DFT results

* loss of NH3 from gas-phase SiCl3(NH3)⁺ to form SiCl3⁺: ωB97M-V//ωB97X-D3(BJ) (remark: not checked against measurements) ΔE_diss(0 K) 2.86 eV
* the gas-phase dissociation MoO2EtCl⁺ → MoO2Et + Cl⁺: ωB97M-V//ωB97X-D3(BJ) (remark: not checked against measurements) ΔE_diss(0 K) 7.28 eV
* gas-phase dissociation ScEtCl2⁺ → ScCl2⁺ + C2H5: ωB97M-V//ωB97X-D3(BJ) (remark: not checked against measurements) ΔE_diss(0 K) 1.52 eV
* PdO(OH)⁻(g) → Pd(OH)⁻(g) + O(g): ωB97M-V//ωB97X-D3(BJ) (remark: not checked against measurements) ΔE_diss(0 K) 4.02 eV
* gas-phase dissociation InMe(NH2)⁺ → In(NH2)⁺ + CH3: ωB97M-V//ωB97X-D3(BJ) (remark: not checked against measurements) ΔE_diss(0 K) 2.52 eV
* ReS2⁻(g) → ReS⁻(g) + S(g): ωB97M-V//ωB97X-D3(BJ) (remark: not checked against measurements) ΔE_diss(0 K) 5.50 eV
* the gas-phase dissociation RuOCl4⁻ → RuCl4⁻ + O: ωB97M-V//ωB97X-D3(BJ) (remark: not checked against measurements; unsure, as CCSD(T) disagrees) ΔE_diss(0 K) 3.35 eV
* gas-phase dissociation Y(EtCp)3⁻ → Y(EtCp)2⁻ + EtCp: ωB97M-V//ωB97X-D3(BJ) (remark: not checked against measurements; spin-contaminated; more diffuse functions might bind the anion more) ΔE_diss(0 K) 4.08 eV
* the gas-phase dissociation Mo(iPrCp)H2⁺ (rearranged) → Mo(iPrCp)H⁺ + H: ωB97M-V//ωB97X-D3(BJ) (remark: not checked against measurements; a ground state's spin is unsure) ΔE_diss(0 K) 2.57 eV
* gas-phase dissociation Si(O)Me2⁺ → SiMe2⁺ + O: ωB97M-V//ωB97X-D3(BJ) (remark: not checked against measurements) ΔE_diss(0 K) 4.89 eV
* Al(SiH3)Cl2⁻(g) → AlCl2⁻(g) + SiH3(g): ωB97M-V//ωB97X-D3(BJ) (remark: not checked against measurements) ΔE_diss(0 K) 1.76 eV
* gas-phase reaction InCl2Br⁻ → InClBr + Cl⁻: ωB97M-V//ωB97X-D3(BJ) (remark: not checked against measurements) ΔE_diss(0 K) 2.52 eV